Calculated properties

| Compound | Space group | System | Theory | Result | experiment |
|---|---|---|---|---|---|
| ordered BaSn0.5Ge0.5O3 | P4/mmm, No. 123 | - | optB86b-vdW | density of states within about 0.2 eV of the Fermi energy 0.137 states/eV per atom | - |
| Nb1 Ni7 | Fm-3m, No. 225 | - | DFT-LDA | density of states within about 0.2 eV of the Fermi energy 1.335 states/eV per atom; maximum site-projected spin moment 0.004 μ_B | - |
| La3 Mg1 O1 | Pm-3m, No. 221 | at p = 0.5 GPa | DFT-LDA | density of states within about 0.2 eV of the Fermi energy 0.797 states/eV per atom | - |
| NiH3 | Pm-3m | - | PBEsol+SOC | density of states within about 0.2 eV of the Fermi energy 0.215 states/eV per atom | - |
| TaCr7 | I4/mmm | at 6 GPa | GGA-PBEsol | density of states within about 0.2 eV of the Fermi energy 0.620 states/eV per atom; Hill-averaged shear modulus GH 119.8 GPa; Hill Young's modulus EH 315.7 GPa; single-crystal elastic constant C11 436.7 GPa; single-crystal elastic constant C12 256.4 GPa; single-crystal elastic constant C13 176.2 GPa | - |
| Hf1 Se6 Ti2 | C2/m, No. 12 | ε_biax = -1.6% in the (001) plane | GGA-PBEsol | density of states within about 0.2 eV of the Fermi energy 0.487 states/eV per atom; strain energy 2.914 meV/atom; average in-plane stress (tensile positive) -1.199 GPa | - |
| Pd3Cd | P63/mmc | - | OFR2 | density of states within about 0.2 eV of the Fermi energy 0.997 states/eV per atom | - |
| UAsTe | P4/nmm | +3% biaxial strain in the (001) plane | AM05 | density of states within about 0.2 eV of the Fermi energy 2.878 states/eV per atom; DOS spin polarization near EF 87.85 %; maximum site-projected spin moment 2.052 μ_B; strain energy 14.34 meV/atom; average in-plane stress (tensile positive) 3.462 GPa | unstrained UAsTe (UGeTe type, I4/mmm): ordered moment = 1.6 μB (for U) |